Computed values

Cs2GeI2Br4 in I4/mmm / r²SCAN+rVV10 / centre of gravity of the occupied I 5p states with respect to the top of the valence band -1.21 eV / Br 4p orbital occupancy per atom 5.4 / centre of gravity of the occupied Br 4p states with respect to the top of the valence band -1.89 eV
trigonal HgYRbI₆ in P312, #149 / r²SCAN+rVV10 / centre of gravity of the occupied I 5p states with respect to the top of the valence band -1.23 eV
CsLiPbSe2 in C2/m / r²SCAN+rVV10 / centre of gravity of the occupied Se 4p states with respect to the top of the valence band -1.53 eV
monoclinic GeAs in C2/m, #12 / r²SCAN+rVV10 / centre of gravity of the occupied As 4p states with respect to the top of the valence band -3.37 eV
triclinic TcAg₂TlCl₈ in P1̄, #2 / r²SCAN+rVV10 / centre of gravity of the occupied Tc 4d states with respect to the top of the valence band -3.80 eV / Cl 3p orbital occupancy per atom 5.4 / centre of gravity of the occupied Cl 3p states with respect to the top of the valence band -3.36 eV
hexagonal PbCs₆S₄ in P6₃mc, #186 / r²SCAN+rVV10 / centre of gravity of the occupied S 3p states with respect to the top of the valence band -1.46 eV
SrAuNpTe3 in Cmcm / r²SCAN+rVV10 / centre of gravity of the occupied Te 5s states with respect to the top of the valence band -11.28 eV / Te 5p orbital occupancy per atom 4.7 / centre of gravity of the occupied Te 5p states with respect to the top of the valence band -2.75 eV
monoclinic CdCu₂SiSe₃S in Cm, #8 / r2SCAN / centre of gravity of the occupied Se 4p states with respect to the top of the valence band -3.65 eV / S 3p orbital occupancy per atom 4.9 / centre of gravity of the occupied S 3p states with respect to the top of the valence band -4.30 eV
Cs2Li2GeS4 in P-1 / r²SCAN+rVV10 / centre of gravity of the occupied S 3p states with respect to the top of the valence band -1.37 eV
monoclinic SnCrNaSe₄ in Pm, #6 / r²SCAN+rVV10 / centre of gravity of the occupied Se 4p states with respect to the top of the valence band -2.25 eV
Ac2GeI2 in P-3m1 / r²SCAN+rVV10 / centre of gravity of the occupied Ge 4p states with respect to the top of the valence band -0.53 eV / I 5p orbital occupancy per atom 5.2 / centre of gravity of the occupied I 5p states with respect to the top of the valence band -3.16 eV
monoclinic AgLaBr₄ in C2/m, #12 / r²SCAN+rVV10 / centre of gravity of the occupied Br 4p states with respect to the top of the valence band -2.43 eV
monoclinic Bi₈Cs₂Se₁₃ in P2₁/m, #11 / r²SCAN+rVV10 / centre of gravity of the occupied Se 4p states with respect to the top of the valence band -2.33 eV
Pb3AtBr5 in C2/m / r²SCAN+rVV10 / centre of gravity of the occupied Br 4p states with respect to the top of the valence band -2.00 eV
NaAgPuCl5 in C2/c / r²SCAN+U / centre of gravity of the occupied Cl 3p states with respect to the top of the valence band -2.91 eV
monoclinic Mn₃Tl₂Cl₈ in C2/m, #12 / r²SCAN+U+rVV10 / centre of gravity of the occupied Cl 3p states with respect to the top of the valence band -2.51 eV
trigonal SrCsSbCl₆ in P312, #149 / r²SCAN+rVV10 / centre of gravity of the occupied Cl 3p states with respect to the top of the valence band -2.03 eV
orthorhombic Ag₂Tl₂GeTe₄ in Fmm2, #42 / r²SCAN+rVV10 / centre of gravity of the occupied Ge 4s states with respect to the top of the valence band -9.48 eV / Ge 4p orbital occupancy per atom 2.5 / Te 5s orbital occupancy per atom 1.8 / centre of gravity of the occupied Te 5s states with respect to the top of the valence band -11.07 eV / Te 5p orbital occupancy per atom 4.4 / centre of gravity of the occupied Te 5p states with respect to the top of the valence band -2.48 eV
monoclinic InAuS in P2₁/c, #14 / r2SCAN / centre of gravity of the occupied S 3p states with respect to the top of the valence band -3.13 eV
orthorhombic Cu₃Er₂CsS₅ in Cmcm, #63 / r2SCAN / centre of gravity of the occupied S 3p states with respect to the top of the valence band -3.43 eV
CsCaGaTe3 in Cmcm / r²SCAN+rVV10 / centre of gravity of the occupied Te 5s states with respect to the top of the valence band -10.47 eV / Te 5p orbital occupancy per atom 4.8 / centre of gravity of the occupied Te 5p states with respect to the top of the valence band -1.75 eV
orthorhombic Ag₅PS₄Br₂ in Amm2, #38 / r2SCAN / centre of gravity of the occupied Br 4p states with respect to the top of the valence band -2.48 eV
monoclinic CuYCaTe₃ in P2₁/m, #11 / r²SCAN+rVV10 / centre of gravity of the occupied Te 5p states with respect to the top of the valence band -2.74 eV
monoclinic RbCsSiTeSeS in C2/m, #12 / r²SCAN+rVV10 / centre of gravity of the occupied Te 5s states with respect to the top of the valence band -9.75 eV / Te 5p orbital occupancy per atom 4.8 / centre of gravity of the occupied Te 5p states with respect to the top of the valence band -0.96 eV / Se 4p orbital occupancy per atom 4.9 / centre of gravity of the occupied Se 4p states with respect to the top of the valence band -1.56 eV / S 3p orbital occupancy per atom 4.7
orthorhombic GaSeI in Pca2₁, #29 / r²SCAN+rVV10 / centre of gravity of the occupied I 5p states with respect to the top of the valence band -1.36 eV
monoclinic AgTl₂SbCl₆ in P2₁/c, #14 / r²SCAN+rVV10 / centre of gravity of the occupied Sb 5s states with respect to the top of the valence band -7.87 eV / Sb 5p orbital occupancy per atom 1.9 / Cl 3p orbital occupancy per atom 5.5 / centre of gravity of the occupied Cl 3p states with respect to the top of the valence band -3.22 eV
orthorhombic AgLaSrS₃ in Pnma, #62 / r2SCAN / centre of gravity of the occupied S 3p states with respect to the top of the valence band -2.30 eV
monoclinic HgGe₂Br₄ in Cm, #8 / r²SCAN+rVV10 / centre of gravity of the occupied Br 4p states with respect to the top of the valence band -2.70 eV
rhombohedral SrTlSeI in R3m, #160 / r²SCAN+rVV10 / centre of gravity of the occupied I 5p states with respect to the top of the valence band -2.21 eV
monoclinic PaKRb₂Se₄ in P2/m, #10 / r²SCAN+rVV10 / centre of gravity of the occupied Pa 5f states with respect to the top of the valence band -0.98 eV / Se 4p orbital occupancy per atom 4.7 / centre of gravity of the occupied Se 4p states with respect to the top of the valence band -1.42 eV
Cu2Ga2Te3Se in C2 / r²SCAN+rVV10 / centre of gravity of the occupied Te 5s states with respect to the top of the valence band -11.87 eV / Te 5p orbital occupancy per atom 4.4 / centre of gravity of the occupied Te 5p states with respect to the top of the valence band -3.40 eV / Se 4p orbital occupancy per atom 4.6 / centre of gravity of the occupied Se 4p states with respect to the top of the valence band -4.05 eV
monoclinic UCs₃Se₄ in P2/c, #13 / r²SCAN+rVV10 / centre of gravity of the occupied Se 4p states with respect to the top of the valence band -1.31 eV